Simulation summary

compound & case & theory & remark & result \\
\hline
polar orthorhombic (Pca21) HfO$_{2}$ with Eu on 18.8% of the cation sites and compensating vacancies on 4.69% of the O sites & stress-free, one quasi-random Hf26Eu6O61 cell, single domain, axis 1 the long one and 3 along the polarization as counted from fluorite & DFT-PBEsol & not checked against measurements; the polar phase is strongly distorted; a more distorted form of the stress-free polar phase is lower; functionals disagree widely & piezoelectric tensor element e33 -1.11 C m⁻² \\
Ce-substituted Pca2₁ HfO$_{2}$, 12.5% of cation sites & (001) film at -2% biaxial strain, one quasi-random Hf28Ce4O64 cell, single domain, axis 1 the long one and 3 along the polarization as counted from fluorite & DFT (r2SCAN) & not checked against measurements & piezoelectric tensor element e33 -0.74 C m⁻²; piezoelectric tensor element e31 -0.88 C m⁻²; piezoelectric tensor element e32 -1.31 C m⁻²; piezoelectric tensor element e15 0.00 C m⁻²; piezoelectric tensor element e24 0.76 C m⁻² \\
Ca/Ge co-substituted wurtzite GaN with cation-site fractions of 4.17% Ca and 4.17% Ge & stress-free, one quasi-random Ga44Ca2Ge2N48 cell, single domain & hybrid DFT (HSE06) & not checked against measurements & piezoelectric tensor element e33 0.80 C m⁻²; piezoelectric tensor element e31 -0.41 C m⁻²; piezoelectric tensor element e15 -0.30 C m⁻²; e$_{31}$,f -0.63 C m⁻² \\
polar orthorhombic (Pca21) HfO2 with Mg on 3.12% of the cation sites and Mo on 3.12% of the cation sites & stress-free, one quasi-random Hf30MgMoO64 cell, single domain, axis 1 the long one and 3 along the polarization as counted from fluorite & DFT (r2SCAN) & not checked against measurements & piezoelectric tensor element e33 -1.46 C m⁻²; piezoelectric tensor element e31 -2.58 C m⁻²; piezoelectric tensor element e32 -1.69 C m⁻²; piezoelectric tensor element e15 -0.40 C m⁻²; piezoelectric tensor element e24 0.64 C m⁻² \\
Sr- and Ta-codoped o-ZrO$_{2}$ (Pca2₁), Sr at 6.25% and Ta at 12.5% of the cation sublattice & stress-free, one quasi-random Zr26Ta4Sr2O64 cell, single domain, axis 1 the long one and 3 along the polarization as counted from fluorite & hybrid DFT (HSE06) & not checked against measurements & piezoelectric tensor element e33 -1.56 C m⁻²; piezoelectric tensor element e31 -3.19 C m⁻²; piezoelectric tensor element e32 -2.29 C m⁻²; piezoelectric tensor element e15 -0.36 C m⁻²; piezoelectric tensor element e24 0.78 C m⁻² \\
wurtzite-structure Zn$_{0.67}$Mg$_{0.33}$O with 16.7% of its cation sites occupied by Sr & stress-free, one quasi-random Zn24Mg16Sr8O48 cell, single domain & DFT (r2SCAN) & not checked against measurements & piezoelectric tensor element e33 1.42 C m⁻²; piezoelectric tensor element e31 -0.56 C m⁻²; piezoelectric tensor element e15 -0.52 C m⁻²; e$_{31}$,f -1.36 C m⁻² \\